DFT results

PET-OMat-S (machine-learned potential) run on BaMnAs2O8 (space group C2/m), (110) surface, 8.9 Å film (remark: not the ground state) finished: surface energy = 0.79 J/m²
HSE06 run on MgCuP (space group No. 186), (11-20) face, 11.8 Å slab (remark: doubtful: it includes the strain energy of another functional's geometry) finished: surface energy = 0.73 J/m²
LDA run on YNi4As2 (space group No. 136), (001) face, 9.3 Å slab (remark: doubtful: it includes the strain energy of another functional's geometry) finished: surface energy = 1.89 J/m²
BEEF-vdW run on Cu2In (space group No. 63), (001) face, 10.7 Å slab (remark: doubtful: it includes the strain energy of another functional's geometry) finished: surface energy = 0.70 J/m²
PET-OMat-S (machine-learned potential) run on BaSn2Te3 (space group C2/c), (100) surface, 14.0 Å film finished: surface energy = 0.21 J/m²
HSE06 run on Rb2MgCdF6 (space group No. 225), (110) face, 9.0 Å slab finished: surface energy = 0.79 J/m²
PBEsol run on Ta6Nb5 (space group No. 12), (001) face, 6.2 Å slab finished: surface energy = 2.87 J/m²
r2SCAN+D3(BJ)-ATM run on V5S4 (space group No. 87), (101) face, 11.8 Å slab finished: surface energy = 1.91 J/m²
AM05 run on PbSn4S5 (space group I4), (100) surface, 4.6 Å film (remark: doubtful: it includes the strain energy of another functional's geometry) finished: surface energy = 0.31 J/m²
PET-OMAD-S (machine-learned potential) run on Ti2CAs (space group No. 166), (11-20) face, 9.5 Å slab finished: surface energy = 2.22 J/m²
vdW-DF3-opt2 run on VCoNi2Si5 (space group No. 44), (100) face, 5.7 Å slab (remark: doubtful: it includes the strain energy of another functional's geometry) finished: surface energy = 1.94 J/m²
HSE06 run on Sn2MnTe4 (space group No. 12), (100) face, 6.8 Å slab (remark: doubtful: it includes the strain energy of another functional's geometry) finished: surface energy = 0.25 J/m²